Computed values

| formula | system | theory | remark | smallest-magnitude principal value of the ⁵³Cr hyperfine tensor [MHz] | intermediate-magnitude principal HFCC Aii(⁵³Cr) [MHz] | ⁵³Cr A-tensor principal component of largest magnitude [MHz] | core-polarization correction to the Fermi-contact hyperfine coupling of chromium-53 [MHz] |
|---|---|---|---|---|---|---|---|
| Si (silicon) | zinc-chromium pair (Zn_Si–Cr_i), charge +1, spin 3/2, about C3v symmetry, nucleus: Cr with 1 Zn at 2.45 Å and 9 Si at 2.57 to 2.87 Å, part of the defect and with the most spin | DFT-HSE06 | transition-metal guests' couplings missed their lab check; may be spin-contaminated; the orbital term is left out, and may be large | 16.0 | 16.0 | 20.5 | 64.8 |